[r2SCAN] As3 S2 Te1 Y6 [C2/m]: Re ε_r at 633 nm wavelength = 3.7, imaginary part of the dielectric constant at a wavelength of 633 nm = 1.3
[r2SCAN] Ga1 Ni2 [C2/m]: Re ε_r at 633 nm wavelength = -9.0, imaginary part of the dielectric constant at a wavelength of 633 nm = 18
[r2SCAN] S4 Sc3 [I4/mmm]: Re ε_r at 633 nm wavelength = 5.0, imaginary part of the dielectric constant at a wavelength of 633 nm = 0.91
[r2SCAN] Mg1 Rh4 Ti3 [R-3m]: Re ε_r at 633 nm wavelength = 9.1, imaginary part of the dielectric constant at a wavelength of 633 nm = 17
[r2SCAN] LaZrNi2As2 [P-3m1]: Re ε_r at 633 nm wavelength = 4.6, imaginary part of the dielectric constant at a wavelength of 633 nm = 14
[r2SCAN] Mg7Rh [R-3m]: Re ε_r at 633 nm wavelength = -17, imaginary part of the dielectric constant at a wavelength of 633 nm = 20
[r2SCAN] Ga2 Mg1 Pt3 [P6/mmm]: Re ε_r at 633 nm wavelength = -4.2, imaginary part of the dielectric constant at a wavelength of 633 nm = 11
[r2SCAN] Au5 Y1 [Cm]: Re ε_r at 633 nm wavelength = -1.1, imaginary part of the dielectric constant at a wavelength of 633 nm = 17
[r2SCAN] Pt12 Sn3 Ta1 [P4/mmm]: Re ε_r at 633 nm wavelength = 14, imaginary part of the dielectric constant at a wavelength of 633 nm = 35
[r2SCAN] Al2 Ge1 Hf1 [I4/mmm]: Re ε_r at 633 nm wavelength = 14, imaginary part of the dielectric constant at a wavelength of 633 nm = 32
[r2SCAN] CaPt2Si2 [I4/mmm]: Re ε_r at 633 nm wavelength = -6.7, imaginary part of the dielectric constant at a wavelength of 633 nm = 11
[r2SCAN] Al1 Ir1 Nb1 Ni1 [I-4m2]: Re ε_r at 633 nm wavelength = 5.2, imaginary part of the dielectric constant at a wavelength of 633 nm = 31